Simulation summary

| Crystal | Space group | expt. | Functional | Remark | Result |
|---|---|---|---|---|---|
| NaAcGeSe4 | P2_1 | - | r2SCAN | - | formation energy -1.3 eV per atom |
| KIr2P2 | I4/mmm | - | PBEsol | - | ρ 8.16 g/cm³; DOS at EF 0.24 per eV per atom |
| defect chalcopyrite HgAl2S4 | - | - | HSE06 | - | formation energy -1.0 eV per atom |
| Li2Sm2CuAs3 | P6_3mc | - | r2SCAN | - | average volume per atom 21 Å3/atom |
| Ti2TcRh | Fm-3m | - | r2SCAN | - | minimum over directions of the r2SCAN phonon-limited resistivity ρ at 300 K 8.94 μΩ cm; resistivity ratio of the least conductive to the most conductive direction at the r2SCAN level 1; r2SCAN electron-phonon resistivity at 77 K in the Ziman approximation 0.85 μΩ cm; temperature coefficient of resistivity (TCR) due to electron-phonon scattering at 300 K, calculated with r2SCAN 0.393 % per K; Drude relaxation time at 300 K (r2SCAN) 36.0 fs; unscreened plasma frequency ωp from the r²SCAN functional 3.90 eV |
| Ir5Zn2GeB2 | Pmc2_1 | - | r2SCAN | - | average volume per atom 13 Å3/atom |
| CsPbF3 | P1 | CsPbF3 (Pm-3m): density 6 g/cm³ | r2SCAN+rVV10 | - | ρ 6.06 g/cm³; atomisation energy per atom 4.04 eV per atom |
| Na4Al3Ge3O12Cl | P-43n | - | r2SCAN | without LO-TO splitting | highest phonon wavenumber at q = 0 (without LO–TO splitting) 949 1/cm |